Simulation summary

zinc-blende ZnSe by PBEsol (partly with r2SCAN force constants) + 3- and 4-phonon and isotope scattering (remark: not checked against measurements) → mean phonon relaxation rate 1/τ (T = 300 K, f = 0.5 THz) 4.1 ns⁻¹, mean phonon relaxation rate 1/τ (T = 300 K, f = 1 THz) 7.9 ns⁻¹, mean phonon relaxation rate 1/τ (T = 300 K, f = 1.5 THz) 43 ns⁻¹, mean phonon relaxation rate 1/τ (T = 300 K, f = 2 THz) 100 ns⁻¹, mean phonon relaxation rate 1/τ (T = 300 K, f = 3 THz) 110 ns⁻¹
zinc-blende AlP (F-43m) by PBEsol (partly with r2SCAN force constants) + 3- and 4-phonon and isotope scattering (remark: not checked against measurements) → mean phonon relaxation rate 1/τ (T = 300 K, f = 1 THz) 3.0 ns⁻¹, mean phonon relaxation rate 1/τ (T = 300 K, f = 1.5 THz) 5.9 ns⁻¹, mean phonon relaxation rate 1/τ (T = 300 K, f = 2 THz) 7.6 ns⁻¹, mean phonon relaxation rate 1/τ (T = 300 K, f = 3 THz) 37 ns⁻¹, mean phonon relaxation rate 1/τ (T = 300 K, f = 4 THz) 71 ns⁻¹, mean phonon relaxation rate 1/τ (T = 300 K, f = 6 THz) 87 ns⁻¹